BaCaNi (#11) was studied in r²SCAN, where its formation energy from the elements equals -0.02 eV atom⁻¹.

Within r²SCAN, CsClF6 (R-3) (remark: doubtful) is found to have an orientationally averaged effective hole mass (harmonic average) of 4.204 m0.

Within TASK, the (100) surface of KCdAs (P4/nmm) (11.3 Å film) is found to have an E_vac − E_CBM of 1.63 eV.

a (100)-oriented Cd4HgTe5 surface (#119) (4.6 Å film) was studied in HSE06, where its E_vac − E_CBM equals 3.41 eV.